First-principles data

Task: estimate the vdW-DF2 result for a substitutional hafnium impurity at the indium site in silver indium telluride in I-42d, no. 122 (1 in 8) (remark: doubtful: the moment doesn't fit the electron count, so bands are partly filled on this k-mesh).
Answer: total magnetization of the cell 0.780 μB and largest on-site spin moment 0.258 μB

Task: estimate the rVV10 result for nickel phosphorus triselenide in C2/m, no. 12 (remark: not the ground state).
Answer: DOS within ~0.4 eV of EF 0.440 states/eV per atom, DOS spin polarization near EF 3.46 % and largest on-site spin moment 1.040 μB

Q: What does vdW-DF2 give for the (110) surface of MnFe2Pt2Ni in P4/mmm (7.6 Å film) (remark: not the ground state)?
A: The net magnetic moment μ is 1.85 μB/atom.

Q: What does hybrid DFT (HSE06) give for a (001)-oriented PbF₃ surface in Fm-3m, no. 225 (18.0 Å film)?
A: The average nearest-neighbor distance is 2.097 Å, the separation of the film's two opposite outermost atomic planes is 17.34 Å and the shortest interatomic contact is 1.989 Å.

Q: What does BLYP give for Sr3AuIn3Ge2 in P-62m (remark: doubtful: it includes the strain energy of another functional's geometry)?
A: The enthalpy of formation is -0.58 eV/atom.

Q: What does DFT (LDA) give for the (100) surface of NpAu2Si2 in I4/mmm (8.3 Å film)?
A: The DOS within ~0.2 eV of EF is 2.222 states/eV per atom, the DOS spin polarization near EF is 84.66 % and the largest on-site spin moment is 3.786 μB.

Task: estimate the PET-OMat-S (machine-learned potential) result for a neutral yttrium-on-aluminum antisite (next to 5 Al, 2 Y and 3 Zn) in Al₇Zn₄Y₃ in P-1, no. 2 (28-atom cell, from the pure elements).
Answer: ΔEf 1.38 eV

Q: What does hybrid DFT (HSE06) give for the (110) surface of K2NiO2 in I4/mmm (11.1 Å film)?
A: The average nearest-neighbor distance is 2.093 Å, the separation of the film's two opposite outermost atomic planes is 8.434 Å and the shortest interatomic contact is 1.690 Å.

Q: What does DFT-PBEsol give for a (11-20)-oriented Ni₃Pt₃Fe surface in R3m, no. 160 (6.6 Å film) (remark: doubtful: the cell isn't fully relaxed)?
A: The net magnetic moment μ is 0.87 μB/atom.

Q: What does hybrid DFT (HSE06) give for a (100)-oriented AlIr₂HfSr surface in I-4m2, no. 119 (8.5 Å film)?
A: The theoretical energy gap is 0.00 eV.

Q: What does PET-OMAD-S (machine-learned potential) give for a (010)-oriented AlGaBAs₃ surface in Imm2, no. 44 (11.3 Å film)?
A: The E_surf is 0.69 J m-2.

Q: What does DFT (r2SCAN) give for the (100) surface of Ba3In2Ge2 in Immm (11.2 Å film)?
A: The average nearest-neighbor distance is 3.082 Å, the separation of the film's two opposite outermost atomic planes is 9.549 Å and the shortest interatomic contact is 2.590 Å.

Task: estimate the DFT (r2SCAN) result for a neutral antimony vacancy defect (4-fold site) in InNaK₂Sb₂ in Cmce, no. 64 (24-atom cell).
Answer: largest on-site spin moment 0.114 μB

Q: What does hybrid DFT (HSE06) give for a (100)-oriented Fe₇Mn surface in Cmmm, no. 65 (5.6 Å film)?
A: The theoretical energy gap is 0.00 eV.

Q: What does DFT-PBEsol give for a neutral Ti vacancy (13-fold site) in Ti4CoPd in P4/mmm (24-atom cell, from the pure elements)?
A: The ΔEf is 3.45 eV.

Task: estimate the SCAN result for Al substituting for Sn (site 2 of 3) in Sn3SbBi3 in P-1 (16.7% Al).
Answer: DOS within ~0.4 eV of EF 0.512 states/eV per atom

Q: What does DFT-PBEsol give for Ru₂MgCaO₆ in P312, no. 149 (remark: not the ground state)?
A: The K0 is 124 GPa.

Q: What does HSEsol give for ZnCu₂GeS₂Te₂ in Fmm2, no. 42?
A: The DOS within ~0.4 eV of EF is 0.035 states/eV per atom.

Task: estimate the HLE16 result for neutral copper at an interstitial site in TiNaKF₆ in P312, no. 149 (27-atom cell).
Answer: theoretical largest gap near EF 0.876 eV and theoretical energy gap between occupied and unoccupied states 0.000 eV

Task: estimate the DFT (r2SCAN) result for a (100)-oriented Al₂Ga₃As₂Sb₃ surface in I-4m2, no. 119 (4.2 Å film) (remark: doubtful: the cells may differ in a second way, such as a distortion that only some of them made, so their differences needn't come from the stated change).
Answer: valence band maximum below the vacuum level 5.12 eV

Task: estimate the DFT-PBEsol result for the (100) surface of ZnTiO3 in P-1 (9.9 Å film).
Answer: electron affinity χ 3.42 eV

Q: What does SCAN+rVV10 give for Cu2GeS3 in Imm2?
A: The DOS within ~0.4 eV of EF is 0.118 states/eV per atom.

Q: What does hybrid DFT (HSE06) give for InGa5As4Sb2 in P3m1?
A: The theoretical largest gap near EF is 0.235 eV and the theoretical energy gap between occupied and unoccupied states is 0.235 eV.

Task: estimate the PET-OMAD-S (machine-learned potential) result for ZrTi6Si4 in R-3m.
Answer: G_VRH 59.46 GPa, aggregate Young's modulus Y (VRH) 155.1 GPa, elastic stiffness constant C11 211.9 GPa, elastic stiffness constant C12 92.45 GPa, elastic stiffness constant C13 70.56 GPa and elastic stiffness constant C33 308.7 GPa